r2SCAN+U run on schafarzikite (FeSb₂O₄) finished: density = 5.40 g/cm³, energy above competing phases = -15 meV/atom; vs observed: density 5.53 g/cm³ (schafarzikite, single crystal)
a learned potential, on slabs that it relaxed and DFT didn't run on cubic Sr₆Zn₃Ga₂Sn₂Se₁₆ (I2₁3) finished: mean surface energy of the equilibrium shape, from slabs that a learned potential relaxed and DFT didn't = 0.60 J/m², share of the equilibrium shape on its main form of face, from slabs that a learned potential relaxed and DFT didn't = 46 %, flatness of the equilibrium shape, from slabs that a learned potential relaxed and DFT didn't = 1, elongation of the equilibrium shape, from slabs that a learned potential relaxed and DFT didn't = 1, sphericity of the equilibrium shape, from slabs that a learned potential relaxed and DFT didn't = 0.95
r2SCAN+rVV10 run on rhombohedral Li₂Mg₂GeTe (R3̄m) finished: energy of formation = -0.70 eV/atom
r2SCAN, against HSE06's band edges run on Cu3PSe2S2 (Pc), interstitial H finished: defect's donor level, below the conduction-band bottom = 0.88 eV, defect's deepest level, from the nearer band edge = 0.74 eV, defect's acceptor level, above the valence-band top = 0.74 eV, formation energy of interstitial H⁺ at the valence-band top = 1.09 eV
r2SCAN meta-GGA run on CaO (I4/m) finished: shear modulus = 54 GPa, Young's modulus = 134 GPa; vs observed: CaO (Fm-3m): Young's modulus 181 GPa (polycrystal, 273 K); CaO (rock salt, Fm-3m): shear modulus 81.4 GPa (298 K, Hill average of single-crystal constants, ultrasonic pulse)
HSE06 hybrid DFT run on NaSbO3·H2O (C2/m) finished: theoretical least direct gap = 4.97 eV
DFT-LDA run on cubic Sc₃HfC₃ (I4₁32) finished: volume = 14.0 Å³/atom
r2SCAN+rVV10 run on monoclinic CsCuSiS₃ (P2₁/c) finished: density = 3.33 g/cm³, energy above competing phases = 46 meV/atom, cohesive energy = 4.08 eV/atom